First-principles data

| Compound | Case | Method | Remark | in-plane infrared intensity I_x + I_y per cell [km/mol] |
|---|---|---|---|---|
| low-cristobalite SiO2(101) (single-silanol coverage: 4.9 nm⁻²) | band of the C-C stretch of CH2 bonded to two C (mixed with the rock of CH2 bonded to two C; wag of CH2 bonded to two C; the highest in wavenumber of 4 such; one mode per cell) at the reacting site after the step O-H* + Ir(EtCp)(cod) → O-Ir(cod)* + EtCpH (cod = 1,5-cyclooctadiene), 1.6 nm² surface cell | DFT-PBEsol | not checked against measurements; another conformer than in r2SCAN+rVV10; the product may have lower forms; rough, from few k-points | 1.9 |